Computed values

bare Cu(111), surface Cu atom (bonded to 9 Cu, and to Cl of the adsorbate; 0.1 Å above the adsorbate-free surface's top heavy atom; one of 6 alike) beside reacted GaCl3 (split into ClGa (on Cu) and 2 × Cl (on Cu)), coverage 1.14 per nm² by r²SCAN on r²SCAN+rVV10 geometries (remark: other products may be lower) => Bader charge of Cu (ground state) 0.14 e, Bader charge of Cu (with the core hole, counting its charge) 0.63 e, range of the initial-state Cu 2p3/2 shifts over the like atoms (highest less lowest) 0.08 eV